DFT results

## e + GeHFCl2 → H + GeFCl2+ + 2e (dissociative ionization, gas phase)
PBE0-D3(BJ)//ωB97X-D3(BJ) results
remark: not checked against measurements
Eth (thermochemical, 0 K): 12.18 eV

## the gas-phase ion-pair formation e⁻ + SiCl2(OH)2 → SiCl2(OH)⁺ + OH⁻ + e⁻
r2SCAN-D4//ωB97X-D3(BJ) results
remark: not checked against measurements
Eth (thermochemical, 0 K): 11.42 eV

## gas-phase dissociative electron attachment e⁻ + PMe2(NCO) → PMe2⁻ + NCO
r2SCAN-D4//ωB97X-D3(BJ) results
remark: not checked against measurements
Eth (thermochemical, 0 K): 3.24 eV

## dissociative attachment of a free electron to CoOCl2 (gas phase, products CoCl2⁻ and O)
PBE0-D3(BJ)//ωB97X-D3(BJ) results
remark: not checked against measurements
Eth (thermochemical, 0 K): -0.76 eV